Simulation summary

HSE03 gives O substituting for C in a sheet of C (1 in 32) a theoretical widest gap near the Fermi level of 0.729 eV and a theoretical gap between filled and empty levels of 0.714 eV.